First-principles data

## Ni2BiTe (space group No. 187), rich: Bi
r2SCAN+rVV10 results
surface energy γ of the lowest-energy face in its most stable termination at the bismuth-rich limit: 0.31 J m⁻²
work function Φ for the most stable facet and termination at the Bi-rich limit: 4.87 eV